First-principles data

Within MACE-MPA-0 (machine-learned potential), Hf2VW3 (space group P4/mmm, no. 123) is found to have a C44 of 36.08 GPa, a Poisson's ratio (Hill) of 0.384, a longitudinal sound velocity v_l (polycrystalline) of 4.118 km s⁻¹, a S-wave velocity of the polycrystalline material of 1.789 km s⁻¹ and a θ_D^el of 231.8 K.
Within DFT-HSE06, NaBaSrO6At (space group F-43m, no. 216) (remark: doubtful) is found to have a harmonic mean of the directional hole effective masses of 1.581 m0.